Calculated properties

Within MACE-MPA-0 (machine-learned potential), GdLuTi4Ir4 (space group No. 129) (2 + 2 superlattice) is found to have a modulus of rigidity (Hill average) of 32.69 GPa, an E_VRH of 90.72 GPa, a Poisson's ratio ν_H in the Hill approximation of 0.388, an isotropic aggregate V_P of 4.006 km s⁻¹, a transverse elastic wave velocity in the polycrystal of 1.717 km s⁻¹ and a Θ_D (elastic) of 215.1 K. Cu2AlGaO4 (space group No. 10) (1 + 1 superlattice) was studied in PBEsol, where its modulus of rigidity (Hill average) equals 71.96 GPa, its E_VRH equals 189.8 GPa, its Poisson's ratio ν_H in the Hill approximation equals 0.319, its isotropic aggregate V_P equals 6.865 km s⁻¹, its transverse elastic wave velocity in the polycrystal equals 3.540 km s⁻¹ and its Θ_D (elastic) equals 540.6 K.